orthorhombic magnesium manganese fluoride (MgMnF₄) [Cmmm, #65], temperature: 300 by Boltzmann equation in PET-OMat, on a structure that the potential relaxed and DFT didn't → mean lattice thermal conductivity at 300 K by the Boltzmann equation in a learned potential 9.63 W/(m K), lattice thermal conductivity in its best direction at 300 K by the Boltzmann equation in a learned potential 12.93 W/(m K), lattice thermal conductivity in its worst direction at 300 K by the Boltzmann equation in a learned potential 7.31 W/(m K), ratio of the best direction's lattice thermal conductivity to the worst's at 300 K by the Boltzmann equation in a learned potential 1.77, mean lattice thermal conductivity with one isotope of each element at 300 K by the Boltzmann equation in a learned potential 9.66 W/(m K), mean width of the phonons, as a share of their frequency, at 300 K by the Boltzmann equation in a learned potential 2.33 %
Cd2GaC [P-31m], start: r²SCAN by G0W0@r2SCAN → lifetime of electrons at 2 eV by G0W0 15.2 fs, inelastic mean free path of electrons at 2 eV by G0W0 11.1 nm, lifetime of holes at 2 eV by G0W0 10.8 fs, inelastic mean free path of holes at 2 eV by G0W0 9.6 nm, inelastic mean free path of electrons at 5 eV by G0W0 2.2 nm
orthorhombic NbON [Pca2₁, #29] by r2SCAN+rVV10 → shear modulus 115 GPa, Young's modulus 297 GPa
orthorhombic ErMn₄Fe₂Sn₆ intermetallic [Cmm2, #35] by r2SCAN → shear modulus 58 GPa, Young's modulus 139 GPa
rhombohedral scandium zirconium nitride (Sc₃Zr₂N₄) [R3̄m, #166] by r2SCAN → bulk modulus 170 GPa
orthorhombic Be₂CuBS₄(100) slab [Pmn2₁, #31] by r2SCAN → surface energy 0.52 J/m²
Ti2Nb2O9 [Pmmn] by r2SCAN → shear modulus 35 GPa, Young's modulus 96 GPa
CrPt2 [Immm] by r2SCAN → volume 14.7 Å³ per atom